With PBEsol ΔSCF on r2SCAN+rVV10 geometries, we obtain for a surface Ti atom (bonded to 3 N, and to O of the adsorbate; 0.7 Å above the adsorbate-free surface's top heavy atom) beside reacted H2O2 (split into O (on Ti) and H2O (with no bond to the surface)) on (111)-oriented TiN with one NH on every N site of the next growth layer (adsorption density 1.08 nm⁻²) (remark: its lab check passed, but had no case like this; an idealized termination; other products may be lower) a Ti 2p3/2 relative binding energy (substrate line set to zero) of 0.40 eV. With r2SCAN ΔSCF on r2SCAN+rVV10 geometries, we obtain for a Ti atom (in Cl3Ti; bonded to 3 Cl, and to O of the surface) of the adsorbed product of the step O-H* + TiCl4 → O-TiCl3* + HCl on amorphous Al2O3 with 7.2 OH groups/nm² (adsorption density 0.90 nm⁻²) (remark: not checked against measurements; one small patch, and a learned potential made the glass; the surface is metastable, as it has a lower form; the product may have lower forms; less sure, as electrons probably drifted into a level that the hole pulls down; less sure for a transition metal in a compound) a Ti 2p3/2 CLS relative to Ti coordinated to 4 Cl in an isolated TiCl4 molecule of -2.04 eV and a final-state component ΔE_final of the Ti 2p3/2 shift from Ti bonded to 4 Cl in TiCl4 gas of -0.72 eV.